* C8H20Br2CoN4O4 in P21/c: r2SCAN+rVV10 ⟨V_Bader⟩(N) 12.3 Å3, ⟨V_Bader⟩(H) 5.6 Å3, ⟨V_Bader⟩(Co) 10.3 Å3, ⟨V_Bader⟩(C) 9.9 Å3, ⟨V_Bader⟩(O) 15.8 Å3, ⟨V_Bader⟩(Br) 37.9 Å3